Computed values

## Au2Sn2Sb (Cmc21)
PBEsol results
remark: without LO-TO splitting
highest zone-center phonon frequency: 161 cm⁻¹

## Sc3SnO (Pm-3m), neutral O vacancy, 35-atom cell
HSEsol results
density of states within about 0.4 eV of the Fermi level: 0.721 states/eV per atom

## ordered Si0.5Ge0.25Sn0.25 (Ama2)
PBEsol results
elastic Debye temperature: 318.9 K

## Cu2CrSe4, freestanding sheet
PBEsol+DMFT results
largest lasting moment of a d shell in the paramagnet: 0.000 μB
largest instantaneous moment of a d shell: 1.863 μB

## CaY2Ru, (110) film, about 10 Å thick (on the ordered crystal's own axes), with Ba for the outermost Ca
HSE06 results
density of states within about 0.2 eV of the Fermi level: 0.850 states/eV per atom

## Ca3Zn2Si4 (C2/m)
LDA results
remark: doubtful: it includes the strain energy of another functional's geometry
formation energy: -0.50 eV per atom

## SrPtIn2 (P2_1/m)
TASK results
density of states within about 0.4 eV of the Fermi level: 0.357 states/eV per atom

## ordered Sc2In0.5Al0.5 (P-6m2), (11-20) surface, 4.9 Å film
r2SCAN results
work function: 3.52 eV

## Cs2Hg3Sn2S8 (P-1)
HISS+SOC results
computed band gap: 3.24 eV

## CaCu11Si (P-1), neutral H interstitial (H_i), 26-atom cell
r2SCAN results
density of states within about 0.4 eV of the Fermi level: 0.298 states/eV per atom

## YAlCO (R-3m), (11-20) surface, 6.9 Å film
N12 results
remark: doubtful: it includes the strain energy of another functional's geometry
surface energy: 1.72 J/m²

## Ca3AuSn3Ge2 (P-62m)
PBEsol results
density of states within about 0.2 eV of the Fermi level: 0.421 states/eV per atom

## Cu2CdSiS4 (I-42m), (100) surface, 5.4 Å film
HISS results
electron affinity: 4.44 eV

## Ni2InTe (Pbcm), neutral Te vacancy defect (v_Te), 32-atom cell
HSE06 results
density of states within about 0.4 eV of the Fermi level: 0.410 states/eV per atom

## Sc3PdCu8 (P3m1), neutral Pd-on-Cu antisite (Pd_Cu) (site 3 of 4), 36-atom cell
r2SCAN results
density of states within about 0.4 eV of the Fermi level: 0.567 states/eV per atom

## high-pressure clinoenstatite (MgSiO3) (C2/c), Fe substituting for Si, 12.5% Fe
PBEsol0 results
computed widest gap near the Fermi level: 2.987 eV
computed gap between filled and empty levels: 2.987 eV
net spin moment of the cell: 4 μB
largest spin moment on one atom: 3.408 μB
expt.: undoped MgSiO3 (enstatite, Pbca): band gap = 8.8 eV (300 K, normal-incidence specular reflectance)

## Ca2Mg3Ag (P6_3/mmc), (10-10) surface, 15.8 Å film
PBEsol results
work function: 3.16 eV

## MgCr3Fe2O8 (R3m), neutral Fe vacancy defect (v_Fe) (4-fold site), 28-atom cell, from the pure elements
PBEsol results
remark: doubtful: the cells may be in different spin or electronic states, so their differences needn't come from the stated change
formation energy: 0.86 eV

## SnSi3C2Ge2 (Pm), neutral Si vacancy defect (v_Si) (site 6 of 6), 32-atom cell
HSE06 results
density of states within about 0.4 eV of the Fermi level: 0.107 states/eV per atom

## MgZn2S2Te (Imm2), (100) surface, 4.0 Å film
HISS results
electron affinity: 2.81 eV

## diniobium carbide (Nb2C) (Pnma), vanadium atom occupying a Nb lattice site (site 2 of 2), 1 in 16
r2SCAN results
substitution energy: 0.38 eV

## Sc2CoNiGa10 (P4/mmm), neutral Ga vacancy defect (v_Ga) (next to 7 Ga, 2 Ni and 2 Sc), 28-atom cell
r²SCAN+SOC results
density of states within about 0.4 eV of the Fermi level: 0.310 states/eV per atom

## Cs2Zn2STe2 (C2/m)
r2SCAN results
volume: 34.3 Å³ per atom

## CuSbTe (Pnma), (010) surface, 8.6 Å film
PBEsol results
work function: 4.73 eV

## CoPt9Ni2 (P4/mmm), Zn atom occupying a Ni lattice site (Zn_Ni), 1 in 8
r2SCAN results
substitution energy: -1.15 eV

## MgCdSSe (Pmc2_1), (010) surface, 7.2 Å film
r²SCAN+D4 results
electron affinity: 3.92 eV

## InAlSe3 (Cmc2_1)
PBEsol+D3(BJ) results
computed band gap: 1.10 eV

## Sc3Zr3MnBi2 (P-62m)
PBEsol results
volume: 22.0 Å³ per atom

## monoclinic indium vanadate (C2/m), Ag atom occupying an In lattice site (Ag_In) (site 2 of 2), 1 in 4
PBEsol+U results
net spin moment of the cell: 1.999 μB
largest spin moment on one atom: 0.697 μB

## TaWMo2 (Imm2)
r2SCAN results
density of states within about 0.4 eV of the Fermi level: 0.438 states/eV per atom

## Pb3CdS4 (Imm2), (100) surface, 6.1 Å film
optB88-vdW results
surface energy: 0.70 J/m²

## HfZrCSi (P4/mmm), (110) surface, 12.5 Å film
r²SCAN+SOC results
density of states within about 0.2 eV of the Fermi level: 0.202 states/eV per atom